r²SCAN+rVV10 gives magnesium tetraboride [Pnma, No. 62] an enthalpy of formation of -0.18 eV per atom. In experiments on it, the formation enthalpy is -25.1 kcal/mol (298 K, high-temperature equilibrium).
r2SCAN predicts that CaCu4Au3O12 [Im-3, No. 204] has a rigidity modulus of 76 GPa and an E of 202 GPa.